Computed values

## Sc6PtCu5 [Cmmm], (010) surface, 13.6 Å film
r²SCAN+SOC results
remark: doubtful: it includes the strain energy of another functional's geometry
specific surface energy: 1.43 J m⁻²

## Na3Ca2BiO6 [Fddd], (001) surface, 14.9 Å film
HSE06 results
specific surface energy: 0.97 J m⁻²

## (1 0 1) TaNb₄Ru₅ surface [P4/m, No. 83], film thickness 11.2 Å
r2SCAN results
specific surface energy: 2.63 J m⁻²

## (1 1 0) LaRhP surface [I4₁md, No. 109], film thickness 4.3 Å
MS-PBEl results
remark: doubtful: it includes the strain energy of another functional's geometry
specific surface energy: 1.04 J m⁻²

## (1 1 0) L21 TiPd₂Sn surface, film thickness 6.8 Å
r2SCAN results
specific surface energy: 1.35 J m⁻²

## (1 1 0) Mg₂Y₃In surface [P4/mmm, No. 123], film thickness 5.3 Å
AM05 results
remark: doubtful: it includes the strain energy of another functional's geometry
specific surface energy: 1.13 J m⁻²

## Rh2Pt [Pnma], (100) surface, 10.8 Å film
r²SCAN+SOC results
remark: doubtful: it includes the strain energy of another functional's geometry
specific surface energy: 2.44 J m⁻²

## (1 0 0) Cu₂SnTe₃ surface [Imm2, No. 44], film thickness 8.6 Å
r2SCAN results
specific surface energy: 0.36 J m⁻²

## (0 0 1) IrRh₈ surface [I4/mmm, No. 139], film thickness 5.7 Å
HSE06 results
remark: doubtful: it includes the strain energy of another functional's geometry
specific surface energy: 2.73 J m⁻²

## (0 1 0) Cs₂Ge₃Te₅ surface [C2/m, No. 12], film thickness 6.5 Å
PBEsol results
specific surface energy: 0.24 J m⁻²

## (1 1 0) zircon-type ScVO₄ surface, film thickness 12.0 Å
r²SCAN+D3(BJ)-ATM results
remark: doubtful: it includes the strain energy of another functional's geometry
specific surface energy: 1.01 J m⁻²

## (101̄0) LuPdAl surface [P6̄2m, No. 189], film thickness 6.2 Å
PBEsol results
specific surface energy: 1.69 J m⁻²